Calculations on tetragonal ordered Sn0.5Si0.5Se2 in #82 with GLLB-SC (remark: doubtful) yield a hole mass (harmonic mean over directions) of 0.753 m_e.
With mBJ, we obtain for orthorhombic Ga2Al2SbPAs2 in #39 a hole mass (harmonic mean over directions) of 0.255 m_e.
With vdW-DF-cx, we obtain for orthorhombic Cs3Cl2Br in #71 (-3.6% axial strain in the [100] direction) (remark: doubtful) a hole mass (harmonic mean over directions) of 1.649 m_e.
Calculations on tetragonal ordered Sc0.5In0.5N in #141 with PBEsol yield a hole mass (harmonic mean over directions) of 0.546 m_e.
With PBEsol, we obtain for Mg2Zn3S4Se in R3m (+4.5% uniaxial strain along [11-20], other dimensions held) a hole mass (harmonic mean over directions) of 0.609 m_e.
With PBEsol, we obtain for 4H-Si in P63/mmc (+1% biaxial strain in the (11-20) plane) a hole mass (harmonic mean over directions) of 0.276 m_e, an energy relative to the unstrained cell of 2.560 meV/atom and a mean in-plane stress, positive in tension of 2.036 GPa. When unstrained Si (phase not stated) is measured, the hole mass is 0.16 m_e (smallest effective mass).
Calculations on CaPbTe2 in P4/mmm with revPBE (remark: doubtful) yield a hole mass (harmonic mean over directions) of 0.153 m_e.
Calculations on rhombohedral YScO3 (yttrium orthoscandate) in #167 (in the YLuO3 lattice) with PBEsol yield a hole mass (harmonic mean over directions) of 0.773 m_e.
Calculations on CsInHf2O6 in P4/mmm (at 3 GPa) with PBE (remark: doubtful: the gap is so narrow that the bands may be inverted) yield a hole mass (harmonic mean over directions) of 2.175 m_e.
Calculations on tetragonal Y2O3 (yttrium sesquioxide) in #114 ((110)-plane biaxial strain: +1.6%) with r2SCAN (remark: doubtful) yield a hole mass (harmonic mean over directions) of 3.247 m_e.
Calculations on AlGaO3 in R3c (+1% uniaxial strain along [0001], other dimensions held) with LDA yield a hole mass (harmonic mean over directions) of 1.435 m_e, an energy relative to the unstrained cell of 0.985 meV/atom and a uniaxial stress, positive in tension of 4.080 GPa.
Calculations on trigonal Zn3S2Se in #157 with PBEsol yield a hole mass (harmonic mean over directions) of 0.355 m_e.
With PBEsol, we obtain for rutile SnO2 in P42/mnm (+3% uniaxial strain along [001], other dimensions held) (remark: doubtful) a hole mass (harmonic mean over directions) of 1.385 m_e.
With PBE, we obtain for RbI in Pm-3m (on the lattice of CsI) a hole mass (harmonic mean over directions) of 1.114 m_e.
With r2SCAN, we obtain for monoclinic BaTi2O5 (BT2) in #5 a hole mass (harmonic mean over directions) of 2.843 m_e.
Calculations on trigonal Hf2Zr2S3Se5 in #156 ((0001)-plane biaxial strain: +3%) with LDA (remark: doubtful: the gap is so narrow that the bands may be inverted) yield a hole mass (harmonic mean over directions) of 0.511 m_e.
Calculations on rhombohedral LiAsNF in #160 with PBE+D3(BJ) yield a hole mass (harmonic mean over directions) of 1.460 m_e.
With PBE, we obtain for monoclinic In2ScAlN4 in #8 a hole mass (harmonic mean over directions) of 1.395 m_e.
With mBJ, we obtain for tetragonal YInGaN3 in #107 (remark: doubtful) a hole mass (harmonic mean over directions) of 0.694 m_e.
With rev-vdW-DF2, we obtain for a nanosheet of PtPdS4 (both in-plane lattice constants changed by +3%) (remark: doubtful) a hole mass (harmonic mean over directions) of 1.158 m_e.
Calculations on trigonal ordered Ga0.5Al0.5As in #156 (P = 0.5 GPa) with MS2 yield a hole mass (harmonic mean over directions) of 0.196 m_e.
Calculations on tetragonal Hf2ZrSiO8 in #119 (in the Hf2TiSiO8 lattice) with r2SCAN yield a hole mass (harmonic mean over directions) of 2.950 m_e.
Calculations on tetragonal Rb2Na2OBr2 in #139 with LDA (remark: doubtful) yield a hole mass (harmonic mean over directions) of 1.064 m_e.
With PBE, we obtain for tetragonal Ba2ZrTiO6 in #123 ((001)-plane biaxial strain: +1.5%) (remark: doubtful) a hole mass (harmonic mean over directions) of 1.209 m_e.